When HfTa2Te6 [C2/m, no. 12] is calculated with r2SCAN+rVV10, the elastic constant C46 is 12.7 GPa. We ran r2SCAN on Li3BiO4 [P42/mnm] and found that its elastic constant C11 is 120 GPa, its elastic constant C12 is 73.3 GPa, its elastic constant C13 is 51.0 GPa, its elastic constant C33 is 265 GPa, its elastic constant C44 is 79.1 GPa and its elastic constant C66 is 73.5 GPa. We ran r2SCAN+U on CuCr(PO4)2 [P2_1/m, no. 11] and found that its max. atomic-sphere spin moment ms is 1.86 Bohr magnetons. We ran r2SCAN on Ba2AgAu3Sn4 [P-4m2, no. 115] and found that its 5d-projected local density of states at the Fermi level per eV per barium atom is 0.43, its 4d-projected local density of states at the Fermi level per eV per silver atom is 0.076, its 5d-projected local density of states at the Fermi level per eV per gold atom is 0.11, its 5s-projected local density of states at the Fermi level per eV per tin atom is 0.064 and its 5p-projected local density of states at the Fermi level per eV per tin atom is 0.54. When CaLaFeSnO6 [Pc, no. 7] is calculated with HSE06, the calculated minimum direct energy gap is 3.81 eV and the calculated energy gap including spin-orbit interaction is 3.78 eV. When ScMgIr4Ga2 [P4/mmm] is calculated with r2SCAN, the L* (CIELAB colour) is 76, the CIELAB a* (+ red, − green) is -4, the b* value is 0.00 and the C* value in CIELAB color space is 4. When C22H13ClN2 [P-1, no. 2] is calculated with r2SCAN+rVV10, the mean Bader charge on carbon atoms is 0.08 e, the mean Bader charge on hydrogen atoms is 0.07 e, the mean Bader charge on nitrogen atoms is -1.25 e and the mean Bader charge on chlorine atoms is -0.26 e. When TmRhAl [Pnma, no. 62] is calculated with r2SCAN, the volume is 18.4 A^3/atom.